Computed values

[hybrid DFT (HSE06)] CaSnN2O8 in #12: density = 3.920 g/cm3, mean nearest-neighbour (NN) spacing = 1.494 Å, unit-cell edge length a = 7.568 Å, lattice parameter b = 4.882 Å, c = 7.233 Å, lattice angle β of the conventional cell = 93.54 degrees
[DFT (r2SCAN)] TiMoCAs in #186: density = 7.265 g/cm3, mean nearest-neighbour (NN) spacing = 2.266 Å, unit-cell edge length a = 3.222 Å, c = 11.73 Å, average nearest-neighbor distance at the 3-coordinate Mo site = 2.169 Å
[DFT (r2SCAN)] Ti2TaNbGe2 in #115: density = 8.366 g/cm3, mean nearest-neighbour (NN) spacing = 2.624 Å, unit-cell edge length a = 3.763 Å, c = 7.218 Å, average nearest-neighbor distance at the 5-coordinate Ti site = 2.700 Å
[DFT (r2SCAN)] Ag4NiAu in P4/mmm: density = 11.81 g/cm3, mean nearest-neighbour (NN) spacing = 2.756 Å, unit-cell edge length a = 2.870 Å, c = 11.73 Å, average nearest-neighbor distance at the 12-coordinate Ag site = 2.851 Å